Task: estimate the GGA-PBEsol result for TaNbCN (Pmn21) (remark: doubtful: it includes the strain energy of another functional's geometry).
Answer: energy relative to the Cm order with 75% unlike pairs -0.102 meV/atom